Calculated properties

RPBE on rescaled r2SCAN geometries predicts that a substrate-free layer, 0.4 nm thick, parallel to the (11-20) plane of Ni2Al3 (P-3m1) (2-layer slab at 300 K, current in the [1-100] direction) (remark: not checked against measurements) has a ballistic conductance per unit width of 5.81 G₀/nm, an area-normalized ballistic conductance of 1.11 ×10¹⁵ S/m², a ballistic conductance per unit area relative to bulk of 1.89 and a conductivity relative to bulk at the same constant relaxation time of 1.25.
r²SCAN gives a substrate-free layer, 0.55 nm thick, parallel to the (001) plane of hafnium disilicide (Cmcm) (3-layer slab at 300 K, current in the [100] direction) (remark: not checked against measurements) a ballistic conductance per unit width of 5.52 G₀/nm, an area-normalized ballistic conductance of 0.784 ×10¹⁵ S/m², a ballistic conductance per unit area relative to bulk of 2.15 and a conductivity relative to bulk at the same constant relaxation time of 1.93.